| formula | symmetry | system | functional | remark | result |
|---|---|---|---|---|---|
| gaseous TaHF2⁻ | - | doublet, anion of: difluorohydridotantalum | ωB97X-D3(BJ) | - | zero-point vibrational energy (ZPVE) 0.224 eV |
| the reaction Pt(MeCp)(CH3)* → Pt(MeCp)* + CH3* on Si-terminated PtSi(011) (axes b < a < c) | - | - | optB88-vdW//rev-vdW-DF2 | this method puts whole depositions too far uphill | reaction energy with each species adsorbed separately -1.13 eV |
| wurtzite AlN with 4.17% Dy on the cation sublattice | - | zero stress, one Al$_{46}$Dy$_{2}$N$_{48}$ special quasirandom structure (SQS) | LDA | the same calculation in r2SCAN+rVV10 missed its lab check | ion-clamped dielectric constant perpendicular to c 4.63; optical dielectric constant along the c-axis 4.82 |
| elementary step Al(CH$_{3}$)F$_{2}$* + * → Al(CH$_{3}$)F* + F* on Mo(111) | - | - | harmonic transition-state theory on rev-vdW-DF2 | this method missed its lab check on barriers | log10 k$_{fwd}$ (s⁻¹) at 200 °C 4.4; log10 k$_{fwd}$ (s⁻¹) at 300 °C 5.9; log10 k$_{fwd}$ (s⁻¹) at 400 °C 7.0; common logarithm of the rate constant of the back reaction in s⁻¹ per site, at 300 °C and unit coverages 10.2; base-10 logarithm of the reactive sticking coefficient at 300 °C 0.0 |
| gaseous BCl(NH2)2 | - | name: diaminochloroborane | PBE0-D3(BJ)//ωB97X-D3(BJ) | not checked against measurements | ionization energy (adiabatic) 9.41 eV |
| amorphous InGaZnO4 of low density (4.75 g/cm³) | - | O atom (bonded to 1 In and 2 Zn; 2.98 Å from the defect) at interstitial H (charge +1; as a hydroxyl; nearest metals Zn at 2.4 Å, Ga at 2.5 Å, Zn at 2.7 Å, Zn at 3.3 Å and Zn at 3.3 Å) | LAK on r²SCAN geometries | such values missed their lab check; a learned potential made the glass; includes a lasting rearrangement of the glass | C_Q (e²qQ/h) of ¹⁷O 5.23 MHz |
| amorphous InGaZnO_x (In/Ga/Zn molar ratio 2/1/1) | - | In atom (bonded to 6 O at 2.11 to 2.28 Å), quenched sample no. 1, free of defects | HSE06 on r²SCAN geometries | such values missed their lab check, which had only other elements; a learned potential made the glass | quadrupole coupling constant C_Q of ¹¹⁵In 223 MHz |
| CuAl$_{2}$ (copper dialuminide) | I4/mcm, tetragonal | Ti_Al-F_i pair, θ phase structure, 96-site supercell, 1.90 Å apart, sharing no host neighbours, F beside 1 Al | r²SCAN | - | relaxation volume difference ΔΩ$_{rel}$ (pair minus sum of isolated defects) 3.0 Å³; maximum displacement d$_{max}$ of the host atoms 0.62 angstrom; minimum Ti-Cu distance 2.55 angstrom; off-center displacement of Ti 0.33 angstrom; minimum F-Al distance 1.75 angstrom |